{"formula": "bare Si(100), with buckled dimers (p(2×2))", "case": "B2H6 adsorbed, 1.18 nm² cell", "xc": "r2SCAN+rVV10", "d(H_ads–Si_surf), shortest [Å]": 1.87, "maximum B-H bond strain in the molecule on adsorption [%]": 4}